Computed values

La2Pt3CuGe4 in P-4m2
functional: DFT (r2SCAN)
La-site Vzz: 4.00 ×10²¹ V/m²
asymmetry parameter η of the La EFG tensor: 0.64
modulus of the lanthanum nuclear quadrupole coupling e²Qq/h: 19.9 MHz
highest-frequency La NQR line: 4.09 MHz
Cu-site Vzz: -0.32 ×10²¹ V/m²
asymmetry parameter η of the Cu EFG tensor: 0.00

Pt1 Sc2 Si2 in C2/m, #12
functional: DFT (r2SCAN)
elastic tensor component C46: 17.9 GPa

ordered K2AgAs0.5P0.5 in Amm2, #38
functional: r²SCAN+rVV10
formation enthalpy: -0.46 eV atom⁻¹

ordered Sc3CSe1.5S0.5 in C2/m, #12
functional: DFT (r2SCAN)
elastic tensor component C44: 80.6 GPa
elastic tensor component C55: 82.0 GPa
elastic tensor component C66: 83.0 GPa
elastic tensor component C15: -12.7 GPa
elastic tensor component C25: 13.7 GPa
elastic tensor component C35: 0.7 GPa

Lu2 Ni3 Si5 in Ibam, #72
functional: DFT (r2SCAN)
Lu 5d electron count per atom (filled states): 2.5
centre of gravity of the occupied Lu 5d states with respect to the Fermi energy: -3.65 eV
Lu 4f electron count per atom (filled states): 14
centre of gravity of the occupied Lu 4f states with respect to the Fermi energy: -5.08 eV
Ni 3d electron count per atom (filled states): 8.9
centre of gravity of the occupied Ni 3d states with respect to the Fermi energy: -3.02 eV

Cu2Co3MnO8 in P4332
functional: r²SCAN+U
magnetic moment at the Cu site: -0.42 μ_B
magnetic moment at the Mn site: 2.84 μ_B

Y2Zr4Al3N3 in C2/c
functional: DFT (r2SCAN)
Y-site Vzz: 5.12 ×10²¹ V/m²
asymmetry parameter η of the Y EFG tensor: 0.09

HfFeSi2 in Immm
functional: DFT (r2SCAN)
bulk modulus K: 151 GPa

As1 Li2 in P-62c, #190
functional: DFT (r2SCAN)
worst-axis resistivity scaling figure of merit ρ0 × λ: 388 ×10⁻¹⁶ Ω m²

KMgAlSb2 in C2/m
functional: r²SCAN+rVV10
effective hole mass parallel to b: 0.23 m₀
hole effective mass at 4 degrees from the crystallographic a direction: 5.8 m₀
hole mass 4° off the ab-plane normal: 6.5 m₀

YRuGa3 in Pm-3m
functional: DFT (r2SCAN)
Ga 4p electron count per atom (filled states): 2.0
centre of gravity of the occupied Ga 4p states with respect to the Fermi energy: -3.22 eV

Bi1 Cu1 Li4 O6 in C2, #5
functional: r²SCAN shifted to the HSE06 gap
n(589 nm) nearly ⊥ ab: 2.23
refractive index for 589 nm light polarised at an angle of 8° to the a-axis: 2.33
refractive index nb at 589 nm: 2.34

AgAuTeSe3 in P21/m
functional: r²SCAN+rVV10
lightness (L*): 73
CIE 1976 a* coordinate: 2
b* coordinate in CIELAB colour space: -1
chroma (C*ab): 2

Ce1 F4 Na1 in I41/amd, #141
functional: r²SCAN+U
calculated smallest direct gap: 1.90 eV

Ga2 Ge1 Te1 in I-42d, #122
functional: hybrid DFT (HSE06)
calculated E_gap: 1.13 eV

La2PdPt4As3 in P-4m2
functional: DFT (r2SCAN)
mean net atomic charge of La from Bader analysis: 1.70 e
mean net atomic charge of Pd from Bader analysis: -0.27 e
mean net atomic charge of Pt from Bader analysis: -0.73 e
mean net atomic charge of As from Bader analysis: -0.06 e